Formula, Case, Theory, Remark, Result
amorphous InGaZnO_x (In/Ga/Zn molar ratio 2/1/2), "O atom (neighbours In at 2.09 Å (which has 5 O), In at 2.12 Å (4 O), In at 2.23 Å (6 O), In at 2.47 Å (7 O); 2.52 Å from the defect) at an O vacancy (charge 0; the missing O was bonded to 3 In; nearest metals In at 1.8 Å, In at 1.9 Å, In at 2.5 Å, In at 3.2 Å and Zn at 3.5 Å)", r²SCAN with a full core hole, such values missed their lab check; a learned potential made the glass, shift of the onset of the O K-edge absorption (relative to the same atom without the defect) -0.48 eV; shift of the centroid of the O K-edge absorption (relative to the same atom without the defect) -0.33 eV
SiMe4 adsorbed on bare α-Al2O3(0001), "molecular adsorption, coverage 0.73 nm⁻²", r²SCAN+rVV10, -, deformation energy of the surface 0.17 eV; deformation energy of the adsorbate 0.11 eV; interaction energy of the deformed adsorbate and surface -1.08 eV; nonlocal dispersion term of the adsorption energy -0.31 eV
gas-phase dissociation SiF3(NEt2)⁺ → SiF3⁺ + NEt2, -, ωB97M-V//ωB97X-D3(BJ), not checked against measurements, dissociation energy at 0 K 4.89 eV
"He–Mo pair (neutral atoms, isolated)", "pair energy minus the sum of the isolated-atom energies, lowest state found", scalar-relativistic LDA, not checked against measurements, interaction energy (0.7 Å apart) 72.02 eV; interaction energy (0.8 Å apart) 44.95 eV; interaction energy (0.9 Å apart) 28.77 eV; interaction energy (1 Å apart) 18.51 eV; interaction energy (1.1 Å apart) 11.84 eV; interaction energy (1.2 Å apart) 7.608 eV